Calculated properties

Crystal & Case & Functional & Remark & Result \\
\hline
bare Ru(0001) surface & reaction HfCp(NMe2)3 → Hf(C5H5)(NMe2)2* + NMe2* (HfCp(NMe2)3 = (cyclopentadienyl)tris(dimethylamido)hafnium) at a full inhibitor layer of trimethylamine (bound by NMe3 → C3H8N* + ½ H2; 3.2 per nm²), less one molecule per cell,, 1.57 nm² cell & r2SCAN+rVV10 & an unconfirmed saddle; the inhibitors move aside, over an unknown barrier & q$_{Bader}$ of the reacting Ru atom at the transition state -0.15 e; q$_{Bader}$ of the reacting Hf atom at the transition state 2.13 e; q$_{Bader}$ of the reacting N atom at the transition state -1.12 e \\
bare Cu(111) & reaction RuO4 → RuO3* + O* at a full inhibitor layer of 1,3-dimethylimidazol-2-ylidene (bound by IMe → C5H7N2* + ½ H2; 3.4 per nm²), 1.48 nm² cell & r2SCAN+rVV10 & the inhibitors move aside, over an unknown barrier & q$_{Bader}$ of the reacting Ru atom at the transition state 1.54 e; q$_{Bader}$ of the reacting O atom at the transition state -1.04 e \\
disordered RuO$_{2}$ on Ru(0001) with an OH density of 3.8 nm⁻² (ruthenium native-oxide model) & reaction aniline → NHPh* + H* (by N-H scission), 1.57 nm² cell & r2SCAN+rVV10 & one patch of a glass that a learned potential made & q$_{Bader}$ of the reacting Ru atom at the transition state 1.36 e; q$_{Bader}$ of the reacting O atom at the transition state -1.03 e; q$_{Bader}$ of the reacting N atom at the transition state -1.14 e; q$_{Bader}$ of the reacting H atom at the transition state 0.60 e \\
bare Ta(110) surface & reaction Ru(dmbd)(CO)3 → Ru(dmbd)(CO)2* + CO* (dissociative adsorption; dmbd = 2,3-dimethylbutadiene), 1.23 nm² cell & r2SCAN+rVV10 & - & Bader charge of reacting Ru (TS) 0.59 e; Bader charge of reacting C (TS) -0.08 e \\
amorphous HfO2 with 6.7 OH per nm² & reaction [C4H9S]* + Ru(tmm)(CO)3 → [C4H9S]Ru(tmm)(CO)2* + CO (Ru(tmm)(CO)3 = tricarbonyl(trimethylenemethane)ruthenium) at a full inhibitor layer of butanethiol (bound by BuSH + OH* → C4H9S* + H2O; 3.3 per nm²), less one molecule per cell,, 1.19 nm² cell & r2SCAN+rVV10 & a spectator ligand has slipped on or left its metal; an unconfirmed saddle; one patch of a glass that a learned potential made & q$_{Bader}$ of the reacting Ru atom at the transition state 0.86 e \\
clean NiSi(010) (Pnma setting, b the shortest axis) & reaction Ru(tmm)(CO)3 → Ru(tmm)(CO)2* + CO* (with further changes of bonds; Ru(tmm)(CO)3 = tricarbonyl(trimethylenemethane)ruthenium), 1.13 nm² cell & r2SCAN+rVV10 & the slab has a lower form & q$_{Bader}$ of the reacting Ru atom at the transition state 0.60 e; q$_{Bader}$ of the reacting C atom at the transition state -0.15 e \\
RuAl(110) with a terrace F coverage of 9.0 nm⁻² & etch step *AlF2 + *F → AlF3(g) (the Al is an adatom, and takes F from the terrace), 1.00 nm² cell & r2SCAN+rVV10 & other bonds change too; r2SCAN+rVV10's magnetism here may be an artefact & q$_{Bader}$(Ru, reacting atom) at the TS -1.59 e; q$_{Bader}$(F, reacting atom) at the TS -0.87 e \\
bare Mo(110) & reaction Ru(tmm)(CO)3 → Ru(tmm)(CO)2* + CO* (Ru(tmm)(CO)3 = tricarbonyl(trimethylenemethane)ruthenium) at a full inhibitor layer of bis(dimethylamino)dimethylsilane (bound by SiMe2(NMe2)2 → SiC6H17N2* + ½ H2; 2.0 per nm²), less one molecule per cell,, 1.54 nm² cell & r2SCAN+rVV10 & an unconfirmed saddle; the inhibitors move aside, over an unknown barrier & q$_{Bader}$ of the reacting Ru atom at the transition state 0.35 e; q$_{Bader}$ of the reacting C atom at the transition state 0.11 e \\